Calculated properties

| formula | symmetry | case | theory | long-wavelength refractive index (IPA) | IPA birefringence Δn(0) in the static limit |
|---|---|---|---|---|---|
| Na4ZnPBr3 | P63/mmc | gap: HSE06, wavelength: 589, thickness: 500 | r2SCAN with independent particles and HSE06's gap, at long wavelengths | 2.04 | 0.269 |
| Ba3SnH2 | Cmcm | gap: G0W0, wavelength: 1064, thickness: 500 | r2SCAN with independent particles and G0W0's gap, at long wavelengths | 3.41 | 0.166 |